We ran LAK on r2SCAN geometries on an O atom (bonded to 1 In, 2 Ga and 1 Zn; 3.30 Å from the defect) at an O vacancy holding two H (charge 0; as two H on metals; the missing O was bonded to 1 In and 3 Zn; nearest metals Zn at 1.9 Å, In at 2.0 Å, Zn at 2.1 Å, Zn at 2.9 Å and Zn at 3.1 Å) in underdense amorphous InGaZnO$_4$ of density 4.75 g/cm³ (remark: such values missed their lab check; a learned potential made the glass; the sign means little, as η is near 1) and found that its oxygen-17 quadrupolar coupling C_Q is -3.31 MHz.